Relaxed structures from a DFT study of these cases:
- an N vacancy with added H near the interface of SiO2 on the polar faces of GaN
- an N vacancy near the interface of SiO2 on the polar faces of GaN

They can include metastable forms and reference structures, such as a clean host or a free molecule. Learned potentials proposed many of the starting structures, and made any amorphous part.

A periodic cell (Ga79H7N74O73Si33, charge -4), relaxed in r2SCAN:
266
Lattice="11.4786 0 0 -0.4415 11.4701 0 0.483 -0.349 25.1699" pbc="T T T"
N 2.291 8.909 0.398
N 8.457 7.275 0.476
N 9.384 4.233 0.647
N 3.204 5.781 0.644
N 5.415 8.098 0.622
N 4.598 11.178 0.57
N 6.251 4.952 0.694
N 0.106 6.53 0.675
N 1.897 0.524 0.832
N 1.02 3.52 0.814
N 10.711 9.624 0.801
N 7.724 10.422 0.8
N 10.319 1.244 0.88
N 7.184 2.008 0.897
N 4.155 2.792 0.961
Ga 1.872 7.111 1.24
Ga 4.071 9.411 1.205
Ga 11.125 4.787 1.348
Ga 8.02 5.494 1.265
Ga 4.985 6.277 1.319
Ga 10.25 7.791 1.256
Ga 7.195 8.611 1.32
Ga 1.027 10.151 1.327
Ga 6.761 0.187 1.385
Ga 3.737 0.958 1.357
Ga 8.975 2.491 1.43
Ga 2.78 4.047 1.419
Ga 0.567 1.766 1.502
Ga 9.453 10.944 1.49
Ga 5.904 3.309 1.605
N 8.101 5.549 3.194
N 4.93 6.367 3.198
N 1.871 7.115 3.19
N 10.245 7.832 3.22
N 7.191 8.588 3.246
N 4.082 9.395 3.175
N 6.762 0.184 3.321
N 3.701 0.964 3.309
N 2.786 4.027 3.335
N 11.172 4.769 3.283
N 1.021 10.134 3.264
N 0.594 1.733 3.402
N 8.967 2.479 3.357
N 9.421 10.895 3.395
N 5.915 3.332 3.501
Ga 9.39 4.288 3.95
Ga 3.208 5.843 3.904
Ga 0.112 6.574 3.895
Ga 5.4 8.101 3.896
Ga 2.35 8.865 3.911
Ga 1.936 0.442 3.962
Ga 10.298 1.22 4.026
Ga 7.199 1.977 4.037
Ga 4.141 2.76 4.036
Ga 1.029 3.531 4.003
Ga 8.498 7.284 3.951
Ga 10.739 9.583 3.952
Ga 7.634 10.359 3.973
Ga 4.555 11.139 3.957
Ga 6.331 5.235 4.221
N 3.117 5.847 5.816
N 0.104 6.567 5.848
N 5.404 8.127 5.845
N 1.924 0.414 5.895
N 7.249 1.848 5.939
N 4.16 2.703 5.947
N 1.066 3.491 5.924
N 9.497 4.207 5.867
N 8.486 7.219 5.895
N 2.347 8.868 5.853
N 10.746 9.563 5.891
N 7.657 10.3 5.905
N 4.561 11.118 5.896
N 10.332 1.167 5.952
Ga 4.957 6.287 6.428
Ga 3.699 0.941 6.543
Ga 8.983 2.458 6.537
Ga 2.861 4.04 6.516
Ga 11.197 4.767 6.516
Ga 7.896 5.247 6.485
Ga 1.865 7.093 6.504
Ga 10.224 7.778 6.538
Ga 1.027 10.112 6.542
Ga 9.419 10.838 6.534
Ga 6.779 0.11 6.572
Ga 0.631 1.704 6.555
H 5.191 4.707 6.639
Ga 7.185 8.507 6.551
Ga 4.109 9.35 6.569
Ga 6.099 3.32 6.675
N 1.923 7.069 8.432
N 6.798 0.139 8.512
N 3.681 0.916 8.482
N 0.638 1.694 8.517
N 8.967 2.457 8.472
N 2.793 4.043 8.452
N 11.169 4.758 8.459
N 8.052 5.513 8.547
N 5.024 6.337 8.491
N 10.275 7.822 8.501
N 7.206 8.576 8.506
N 4.138 9.338 8.502
N 1.053 10.116 8.493
N 9.449 10.854 8.476
N 5.898 3.19 8.635
Ga 10.3 1.194 9.045
Ga 4.091 2.733 9.063
Ga 1.046 3.523 9.092
Ga 9.393 4.239 9.121
Ga 3.27 5.818 9.139
Ga 0.175 6.547 9.05
Ga 10.783 9.605 9.132
Ga 1.964 0.396 9.173
Ga 7.218 1.926 9.183
Ga 6.278 5.018 9.228
Ga 8.487 7.282 9.152
Ga 2.383 8.823 9.175
Ga 7.688 10.341 9.155
Ga 4.573 11.115 9.16
Ga 5.452 8.069 9.252
N 10.311 1.205 10.96
N 4.014 2.777 10.955
N 0.171 6.541 10.966
N 7.207 1.959 11.133
N 0.994 3.5 11.07
N 9.404 4.195 11.06
N 3.251 5.803 11.071
N 2.374 8.811 11.061
N 10.825 9.594 11.126
N 7.757 10.379 11.095
N 4.584 11.174 11.066
N 8.527 7.297 11.184
N 5.514 8.058 11.204
N 1.978 0.416 11.258
N 6.257 4.982 11.284
Ga 0.583 1.686 11.44
Ga 10.332 7.792 11.426
Ga 11.152 4.801 11.636
Ga 6.79 0.147 11.682
Ga 3.82 1.027 11.705
Ga 8.979 2.423 11.747
Ga 5.768 3.133 11.683
Ga 9.529 10.907 11.709
Ga 2.773 4.048 11.757
Ga 8.079 5.456 11.757
Ga 1.929 7.063 11.783
Ga 4.941 6.337 11.934
Ga 7.23 8.641 11.869
Ga 1.149 10.027 11.879
Ga 4.128 9.377 12.097
O 4.894 2.045 13.205
O 10.69 -0.081 13.35
H 2.678 3.971 13.282
H 1.761 6.898 13.29
O 11.088 5.279 13.39
O 6.729 -0.022 13.462
O 9.044 1.978 13.518
O 8.398 5.23 13.526
O 7.43 9.02 13.668
O 1.311 9.663 13.667
O 4.75 6.323 13.801
Si 9.791 5.304 14.314
Si 9.754 0.787 14.352
Si 6.996 10.388 14.424
Si 4.947 2.381 14.793
O 6.098 3.544 14.925
Si 2.292 9.433 14.906
Si 3.899 6.634 15.127
O 3.122 8.047 15.062
O 3.33 10.685 15.058
O 8.299 11.179 15.057
O 9.746 6.672 15.249
O 3.49 2.897 15.298
O 9.908 4.089 15.373
O 2.766 5.46 15.374
O 10.644 1.512 15.525
O 5.92 10.148 15.644
O 5.35 1.153 15.765
O 0.928 3.447 15.784
Si 2.459 3.974 15.92
O 7.448 5.689 16.046
Si 4.61 11.038 15.969
Si 10.868 3.018 16.074
Si 6.825 4.18 16.217
O 1.396 9.468 16.267
Si 8.617 6.799 16.384
O 4.802 6.686 16.543
O 8.213 8.373 16.608
O 7.867 3.111 16.84
O 10.401 9.893 16.925
O 5.659 4.351 17.343
O 2.685 4.011 17.511
Si 0.42 9.584 17.495
Si 8.914 9.557 17.478
O 4.191 10.761 17.517
O 10.369 3.047 17.651
O 7.93 10.823 17.755
Si 5.295 5.849 17.851
O 9.169 6.358 17.855
Si 8.812 3.037 18.157
O 0.445 8.196 18.369
O 0.906 10.807 18.476
O 6.636 6.344 18.687
Si 2.746 4.815 18.884
O 4.091 5.729 18.933
Si 4.784 -0.193 19.029
O 8.509 1.681 18.975
Si 8.175 5.883 19.048
O 9.251 9.066 19.001
Si 7.904 0.19 19.076
O 8.393 4.272 19.143
O 1.462 5.787 19.071
O 3.906 1.16 19.244
O 6.319 0.235 19.252
Si 0.981 7.249 19.568
Si 1.118 -0.189 20.014
O 2.779 3.63 19.971
O 3.901 10.057 20.023
O 2.275 7.954 20.234
O 1.603 1.326 20.33
Si 3.059 2.077 20.288
Si 9.379 10.006 20.321
O 10.585 11.086 20.325
O 8.632 6.559 20.442
O 8.045 10.908 20.4
O 11.263 6.994 20.653
Si 2.777 9.325 20.937
O 1.502 10.32 21.012
Si 9.806 7.288 21.288
O 9.594 8.887 21.445
O 3.945 2.194 21.628
O 5.317 0.06 22.332
O 3.199 8.936 22.452
Si 4.824 1.51 22.789
O 9.664 6.748 22.825
O 5.739 9.008 23.32
O 4.915 4.504 23.449
O 6.053 2.278 23.514
O 11.068 4.621 23.482
O 2.328 5.137 23.46
O 1.074 7.716 23.497
O 9.806 2.267 23.552
O 8.357 4.412 23.562
O 6.992 6.625 23.61
O 1.128 1.24 23.698
O 4.304 6.949 23.742
O 7.79 -0.199 23.752
O 8.348 8.702 23.758
Si 2.255 8.754 23.785
O 1.654 10.274 23.832
Ga 5.604 10.736 23.777
O 9.915 10.714 23.766
O 3.691 1.119 23.939
Ga 0.75 5.943 23.906
Si 8.536 7.12 23.929
Si 9.792 3.803 24.006
Ga 6.6 4.043 23.959
Si 3.776 5.43 24.035
Si 5.747 7.621 24.039
Ga 10.866 0.945 24.099
Si 8.454 10.231 24.211
Si 2.317 0.343 24.257
H 7.609 1.65 25.043
H 1.508 3.106 24.963
H 11.141 9.388 24.955
H 4.758 2.466 25.121

A periodic cell (Ga79H7N74O73Si33, charge -3, net moment 1 μB), relaxed in r2SCAN:
266
Lattice="11.4786 0 0 -0.4415 11.4701 0 0.483 -0.349 25.1699" pbc="T T T"
N 2.333 8.89 0.415
N 8.501 7.271 0.472
N 9.433 4.217 0.64
N 4.628 11.16 0.588
N 6.302 4.926 0.713
N 3.279 5.775 0.721
N 0.156 6.522 0.696
N 5.444 8.048 0.688
N 1.927 0.51 0.831
N 1.061 3.514 0.827
N 10.748 9.621 0.793
N 7.753 10.408 0.805
N 10.351 1.235 0.875
N 7.225 1.981 0.879
N 4.17 2.776 0.961
Ga 8.076 5.484 1.23
Ga 10.299 7.791 1.24
Ga 4.107 9.392 1.223
Ga 1.923 7.1 1.268
Ga 7.232 8.601 1.322
Ga 1.065 10.137 1.319
Ga 6.792 0.169 1.386
Ga 3.762 0.938 1.353
Ga 9.009 2.481 1.419
Ga 2.811 4.039 1.448
Ga 11.163 4.779 1.351
Ga 5.065 6.228 1.419
Ga 0.599 1.755 1.491
Ga 9.486 10.937 1.481
Ga 5.934 3.263 1.565
N 8.185 5.569 3.155
N 1.95 7.091 3.227
N 10.313 7.844 3.206
N 4.126 9.36 3.2
N 6.785 0.173 3.328
N 3.719 0.941 3.308
N 11.208 4.77 3.29
N 7.226 8.593 3.252
N 1.059 10.122 3.261
N 0.618 1.731 3.397
N 8.985 2.486 3.353
N 2.816 4.027 3.365
N 5.081 6.266 3.355
N 9.449 10.898 3.39
N 5.927 3.276 3.464
Ga 9.431 4.289 3.942
Ga 0.164 6.574 3.893
Ga 8.565 7.323 3.903
Ga 5.454 8.081 3.932
Ga 2.383 8.86 3.929
Ga 10.777 9.598 3.948
Ga 1.949 0.432 3.958
Ga 10.318 1.225 4.016
Ga 7.225 1.958 4.024
Ga 4.14 2.732 4.011
Ga 1.048 3.526 4.003
Ga 3.283 5.822 3.965
Ga 7.666 10.365 3.973
Ga 4.577 11.124 3.96
Ga 6.532 5.068 4.184
N 0.139 6.581 5.846
N 8.555 7.368 5.846
N 1.897 0.42 5.888
N 10.304 1.216 5.939
N 7.204 1.921 5.945
N 4.054 2.68 5.931
N 1.024 3.518 5.919
N 9.412 4.282 5.876
N 3.217 5.844 5.886
N 5.426 8.137 5.875
N 2.359 8.875 5.873
N 10.763 9.614 5.888
N 7.656 10.362 5.909
N 4.556 11.139 5.904
Ga 7.912 5.545 6.347
Ga 8.959 2.504 6.545
Ga 2.797 4.053 6.54
H 5.458 4.776 6.542
Ga 11.157 4.793 6.518
Ga 1.9 7.093 6.52
Ga 10.286 7.837 6.529
Ga 9.425 10.884 6.543
Ga 6.77 0.148 6.582
Ga 3.644 0.913 6.563
Ga 0.608 1.721 6.559
Ga 5.84 3.177 6.596
Ga 4.984 6.368 6.65
Ga 7.199 8.577 6.553
Ga 4.116 9.37 6.577
Ga 1.032 10.129 6.563
N 11.139 4.778 8.445
N 7.988 5.519 8.421
N 1.905 7.089 8.446
N 6.77 0.163 8.519
N 3.649 0.933 8.494
N 0.622 1.712 8.492
N 8.95 2.47 8.468
N 2.764 4.062 8.459
N 10.255 7.838 8.484
N 7.183 8.599 8.508
N 4.124 9.358 8.517
N 1.038 10.139 8.509
N 9.435 10.885 8.479
N 5.871 3.214 8.551
N 4.967 6.36 8.61
Ga 0.149 6.558 9.043
Ga 10.314 1.228 9.096
Ga 4.058 2.754 9.068
Ga 1.007 3.518 9.123
Ga 9.357 4.261 9.083
Ga 8.464 7.287 9.11
Ga 10.761 9.627 9.132
Ga 1.913 0.44 9.24
Ga 7.2 1.956 9.168
Ga 6.25 5.022 9.219
Ga 3.205 5.823 9.197
Ga 2.357 8.847 9.175
Ga 7.679 10.372 9.161
Ga 4.543 11.147 9.159
Ga 5.437 8.11 9.277
N 4.006 2.802 10.946
N 0.15 6.573 10.949
N 10.329 1.23 10.984
N 0.982 3.545 11.04
N 9.369 4.218 11.022
N 7.173 1.975 11.114
N 3.216 5.826 11.11
N 8.492 7.301 11.136
N 2.368 8.832 11.077
N 10.801 9.602 11.116
N 7.73 10.393 11.092
N 4.549 11.181 11.081
N 1.952 0.439 11.248
N 5.482 8.093 11.237
N 6.237 4.994 11.259
Ga 10.301 7.803 11.404
Ga 11.138 4.809 11.611
Ga 6.779 0.171 11.694
Ga 3.762 1.06 11.701
Ga 8.979 2.42 11.725
Ga 5.744 3.143 11.698
Ga 8.06 5.461 11.746
Ga 9.513 10.943 11.693
Ga 2.721 4.054 11.762
Ga 1.882 7.072 11.807
Ga 0.56 1.765 11.863
Ga 4.914 6.33 11.941
Ga 7.234 8.659 11.875
Ga 4.104 9.395 11.883
Ga 1.109 10.08 11.869
O 4.875 2.038 13.19
H 2.712 3.972 13.286
O 11.029 5.362 13.341
H 1.704 6.942 13.313
O 6.598 -0.151 13.443
O 10.129 11.268 13.388
O 8.935 1.909 13.482
O 8.35 5.251 13.513
O 1.33 9.666 13.637
O 7.406 8.979 13.68
O 4.74 6.341 13.796
Si 9.679 0.756 14.345
Si 9.753 5.322 14.291
Si 6.945 10.341 14.437
Si 4.922 2.375 14.786
O 6.069 3.543 14.901
Si 2.27 9.437 14.903
O 3.11 8.052 15.012
O 3.34 10.666 14.986
Si 3.877 6.631 15.124
O 8.195 11.19 15.072
O 9.717 6.669 15.248
O 3.468 2.886 15.293
O 9.884 4.069 15.299
O 2.75 5.451 15.361
O 10.582 1.499 15.495
O 5.338 1.137 15.739
O 5.877 10.097 15.66
O 0.899 3.439 15.756
Si 2.428 3.962 15.908
Si 10.835 3.006 16.027
O 7.417 5.691 16.032
Si 4.585 11.025 15.952
Si 6.795 4.181 16.197
O 1.399 9.492 16.267
Si 8.588 6.796 16.383
O 4.772 6.695 16.538
O 8.194 8.371 16.608
O 7.838 3.114 16.814
O 10.398 9.876 16.901
O 5.622 4.35 17.316
O 2.644 4 17.5
Si 8.914 9.549 17.471
Si 0.409 9.575 17.493
O 4.124 10.764 17.488
O 10.337 3.056 17.606
O 7.933 10.814 17.74
Si 5.267 5.845 17.841
O 9.141 6.35 17.849
Si 8.788 3.034 18.128
O 0.449 8.171 18.335
O 0.881 10.785 18.496
O 6.609 6.331 18.679
O 8.488 1.677 18.946
Si 2.722 4.796 18.877
O 4.061 5.718 18.919
Si 4.764 -0.208 19.004
Si 8.148 5.87 19.04
O 9.269 9.071 18.994
Si 7.893 0.183 19.051
O 8.367 4.26 19.127
O 1.438 5.764 19.082
O 6.305 0.206 19.203
O 3.9 1.148 19.241
Si 0.967 7.237 19.553
Si 1.113 -0.206 20.036
O 2.779 3.613 19.967
O 3.895 10.04 20.002
O 2.26 7.94 20.222
O 1.605 1.308 20.348
Si 3.06 2.062 20.29
Si 9.367 10.007 20.32
O 8.608 6.545 20.435
O 8.033 10.912 20.382
O 10.582 11.075 20.366
O 11.242 7.008 20.634
Si 2.78 9.304 20.924
O 1.51 10.305 21.028
Si 9.783 7.284 21.27
O 9.548 8.878 21.442
O 3.96 2.176 21.627
O 5.346 0.039 22.331
O 3.232 8.902 22.432
Si 4.853 1.494 22.777
O 9.666 6.736 22.809
O 5.742 8.988 23.411
O 6.085 2.262 23.502
O 9.85 2.259 23.542
O 4.952 4.488 23.496
O 11.102 4.626 23.481
O 1.124 7.689 23.506
O 8.393 4.401 23.579
O 2.371 5.082 23.563
O 7.011 6.604 23.645
O 1.165 1.214 23.696
O 7.814 -0.209 23.758
O 4.318 6.93 23.79
Si 2.311 8.725 23.78
O 8.356 8.69 23.766
O 1.713 10.246 23.841
Ga 5.627 10.732 23.785
O 9.941 10.697 23.773
O 3.731 1.1 23.942
Ga 0.795 5.927 23.922
Si 8.559 7.11 23.926
Si 9.837 3.792 23.998
Ga 6.64 4.02 23.96
Ga 10.901 0.928 24.086
Si 3.823 5.408 24.103
Si 5.767 7.587 24.096
Si 8.477 10.218 24.211
Si 2.356 0.321 24.252
H 11.177 9.393 24.947
H 7.659 1.607 25.025
H 1.563 3.116 24.975
H 4.737 2.456 25.117

A periodic cell (Ga79H7N74O73Si33, charge -2), relaxed in r2SCAN:
266
Lattice="11.4786 0 0 -0.4415 11.4701 0 0.483 -0.349 25.1699" pbc="T T T"
N 2.301 8.862 0.425
N 8.469 7.244 0.469
N 9.399 4.181 0.632
N 5.418 8.042 0.645
N 4.6 11.131 0.593
N 6.255 4.896 0.677
N 3.214 5.739 0.664
N 0.118 6.486 0.702
N 1.891 0.479 0.845
N 1.006 3.484 0.85
N 10.714 9.59 0.822
N 7.725 10.377 0.828
N 10.316 1.209 0.904
N 7.214 1.933 0.859
N 4.097 2.736 0.931
Ga 8.039 5.45 1.188
Ga 4.08 9.361 1.223
Ga 4.994 6.221 1.31
Ga 1.886 7.066 1.267
Ga 10.264 7.756 1.256
Ga 7.2 8.566 1.328
Ga 1.034 10.104 1.335
Ga 6.763 0.136 1.401
Ga 3.725 0.899 1.366
Ga 8.977 2.461 1.443
Ga 2.763 4.015 1.439
Ga 11.111 4.751 1.374
Ga 0.566 1.722 1.517
Ga 5.881 3.192 1.459
Ga 9.454 10.909 1.507
N 8.122 5.525 3.108
N 4.966 6.28 3.212
N 1.912 7.054 3.238
N 10.273 7.801 3.228
N 4.105 9.325 3.209
N 6.76 0.142 3.35
N 3.686 0.896 3.327
N 11.142 4.74 3.326
N 7.2 8.55 3.265
N 1.033 10.085 3.284
N 0.583 1.695 3.43
N 8.949 2.47 3.388
N 5.864 3.186 3.357
N 2.767 3.992 3.361
N 9.42 10.87 3.423
Ga 6.327 5.015 3.872
Ga 0.134 6.543 3.911
Ga 8.519 7.257 3.929
Ga 5.429 8.024 3.932
Ga 2.365 8.82 3.932
Ga 1.919 0.395 3.98
Ga 10.278 1.203 4.044
Ga 7.178 1.941 4.029
Ga 4.096 2.697 4.009
Ga 1 3.5 4.013
Ga 9.341 4.292 3.976
Ga 3.255 5.781 3.964
Ga 10.747 9.559 3.958
Ga 7.636 10.325 3.991
Ga 4.553 11.082 3.97
H 6.81 5.772 5.176
N 1.885 0.391 5.928
N 4.016 2.648 5.938
N 0.966 3.5 5.944
N 9.266 4.34 5.939
N 3.317 5.768 5.897
N 0.169 6.546 5.881
N 8.609 7.385 5.874
N 5.46 7.994 5.887
N 2.375 8.83 5.893
N 10.774 9.61 5.907
N 7.634 10.359 5.941
N 4.556 11.072 5.93
N 10.264 1.215 5.988
N 7.13 1.991 5.961
Ga 3.658 0.881 6.55
Ga 5.778 3.439 6.518
Ga 2.772 4.017 6.529
Ga 11.091 4.778 6.525
Ga 1.984 7.019 6.504
Ga 10.325 7.834 6.539
Ga 6.754 0.182 6.57
Ga 0.588 1.697 6.567
Ga 8.894 2.523 6.558
Ga 5.308 6.031 6.644
Ga 7.208 8.539 6.559
Ga 4.163 9.257 6.561
Ga 1.045 10.086 6.568
Ga 9.415 10.853 6.553
Ga 7.896 5.684 6.687
N 1.955 7.044 8.444
N 6.792 0.147 8.534
N 3.672 0.903 8.509
N 0.624 1.679 8.546
N 8.948 2.461 8.502
N 2.76 4.021 8.484
N 11.153 4.737 8.476
N 10.296 7.817 8.505
N 1.051 10.091 8.55
N 9.456 10.83 8.514
N 5.874 3.225 8.555
N 5.015 6.27 8.648
N 7.233 8.562 8.553
N 4.164 9.309 8.55
N 8.1 5.52 8.715
Ga 0.184 6.537 9.008
Ga 10.281 1.18 9.051
Ga 7.179 1.956 9.147
Ga 4.088 2.736 9.059
Ga 1.019 3.505 9.122
Ga 2.373 8.793 9.137
Ga 4.576 11.128 9.113
Ga 1.946 0.391 9.189
Ga 9.409 4.22 9.183
Ga 3.251 5.779 9.19
Ga 8.55 7.303 9.243
Ga 5.498 8.019 9.219
Ga 10.775 9.56 9.202
Ga 7.691 10.343 9.177
Ga 6.303 4.983 9.288
N 0.245 6.533 10.888
N 10.296 1.175 10.967
N 4.017 2.764 10.958
N 7.168 1.942 11.119
N 0.966 3.494 11.145
N 9.406 4.175 11.139
N 3.251 5.775 11.131
N 2.402 8.809 11.096
N 7.761 10.365 11.135
N 4.561 11.155 11.099
N 8.549 7.282 11.244
N 10.823 9.495 11.22
N 1.966 0.41 11.288
N 6.247 4.952 11.328
N 5.517 8.058 11.274
Ga 0.548 1.669 11.501
Ga 4.161 9.348 11.486
Ga 11.142 4.852 11.623
Ga 6.82 0.148 11.722
Ga 3.785 1.048 11.73
Ga 8.958 2.393 11.739
Ga 5.758 3.116 11.726
Ga 10.386 7.628 11.67
Ga 9.552 10.876 11.737
Ga 2.765 4.014 11.793
Ga 8.058 5.443 11.791
Ga 1.922 7.011 11.797
Ga 7.296 8.625 11.927
Ga 1.104 10.036 11.899
Ga 4.94 6.274 11.98
O 10.713 5.98 13.121
O 4.89 2.013 13.217
H 2.704 3.908 13.318
H 1.716 6.947 13.307
O 10.727 -0.012 13.352
O 6.13 11.218 13.449
O 8.894 1.9 13.488
O 8.223 5.285 13.59
O 7.432 8.929 13.734
O 1.422 9.703 13.652
O 4.766 6.383 13.822
Si 9.718 0.803 14.339
Si 9.648 5.533 14.268
Si 6.984 10.309 14.462
Si 4.954 2.386 14.811
O 6.054 3.599 14.891
Si 2.316 9.473 14.948
O 10.125 4.194 15.022
O 3.122 8.069 15.001
O 3.438 10.659 14.975
O 8.284 11.156 14.995
Si 3.895 6.654 15.148
O 3.506 2.881 15.339
O 2.784 5.456 15.347
O 9.64 6.782 15.311
O 10.564 1.6 15.485
O 0.969 3.43 15.716
O 5.952 10.123 15.719
O 5.412 1.155 15.752
Si 2.477 3.978 15.935
Si 10.876 3.119 15.954
O 7.352 5.806 16.049
Si 4.65 11.046 15.983
Si 6.769 4.276 16.176
O 1.438 9.567 16.292
Si 8.508 6.906 16.44
O 4.754 6.738 16.571
O 7.893 3.257 16.725
O 8.14 8.478 16.656
O 10.415 9.893 16.875
O 5.616 4.396 17.32
O 10.34 3.262 17.503
O 2.633 4.057 17.524
Si 0.415 9.606 17.507
Si 8.932 9.633 17.488
O 4.148 10.797 17.501
O 7.982 10.923 17.715
Si 5.251 5.883 17.875
O 9.097 6.442 17.877
Si 8.805 3.152 18.068
O 0.459 8.184 18.308
O 0.852 10.81 18.522
O 6.582 6.382 18.709
O 8.523 1.777 18.855
Si 2.71 4.836 18.916
O 4.049 5.757 18.947
Si 4.79 -0.167 19.023
Si 7.922 0.287 19.023
O 9.293 9.169 19.007
O 8.357 4.327 19.106
O 1.426 5.801 19.127
Si 8.123 5.936 19.072
O 6.331 0.288 19.172
O 3.902 1.174 19.249
Si 0.96 7.288 19.566
O 2.792 3.645 19.986
O 3.935 10.07 20.012
Si 1.12 -0.16 20.063
O 2.253 8.01 20.211
O 1.593 1.365 20.331
Si 3.06 2.089 20.301
Si 9.364 10.084 20.352
O 8.058 11.031 20.361
O 10.603 11.117 20.437
O 8.587 6.599 20.461
O 11.218 7.098 20.632
Si 2.803 9.351 20.939
O 1.561 10.385 21.043
Si 9.764 7.345 21.292
O 9.488 8.934 21.46
O 3.946 2.176 21.642
O 5.347 0.027 22.316
O 3.21 8.917 22.448
Si 4.83 1.467 22.782
O 9.662 6.762 22.816
O 4.922 4.482 23.442
O 5.72 8.973 23.354
O 6.047 2.242 23.519
O 9.819 2.224 23.536
O 11.064 4.604 23.472
O 2.33 5.068 23.493
O 1.105 7.657 23.505
O 8.369 4.379 23.56
O 6.988 6.587 23.618
O 1.132 1.195 23.718
O 7.791 -0.231 23.773
O 4.288 6.917 23.766
Si 2.278 8.704 23.788
O 8.314 8.675 23.782
Ga 5.604 10.706 23.781
O 9.918 10.67 23.804
O 3.7 1.035 23.925
Ga 6.606 4.007 23.924
Ga 0.762 5.896 23.922
Si 8.532 7.097 23.926
O 1.649 10.211 23.86
Si 9.806 3.759 23.988
Si 3.778 5.388 24.047
Ga 10.869 0.906 24.112
Si 5.742 7.58 24.054
Si 8.451 10.197 24.236
Si 2.316 0.286 24.263
H 7.695 1.528 25.004
H 1.492 3.075 24.997
H 11.143 9.368 24.977
H 4.618 2.402 25.086
